Computed values

At the r2SCAN level, an O atom (bonded to 1 In and 2 Ga at 1.85 to 2.19 Å) (the lower in coupling of 2 such) in amorphous phase of InGaZnO<sub>4</sub> (3 K/ps quench) (quenched structure 5, no defects) (remark: such values missed their lab check; a learned potential made the glass) shows a ¹⁷O C_Q of 5.42 MHz and an asymmetry η<sub>Q</sub> of the quadrupole coupling tensor of 0.56. At the rev-vdW-DF2//r²SCAN+rVV10 level, the reaction [C4H4N]* + MoCl5 → Cl* + [C4H4N]MoCl4* at a full inhibitor layer of pyrrole (bound by pyrrole → C4H4N* + ½ H2; 4.6 per nm²) on clean Mo(110) (1.54 nm² surface unit cell) (remark: not checked against measurements; an unconfirmed saddle) shows an apparent barrier (transition state vs. separated reactants) of -0.38 eV.